Task: estimate the r2SCAN result for the N-P pair (interstitial N and P on Mo's site) in Mo (Im-3m) (108-site supercell) (remark: not checked against measurements; the interaction reaches far, so further shells and periodic images may matter).
Answer: maximum binding energy among the configurations examined (attraction positive) 0.705 eV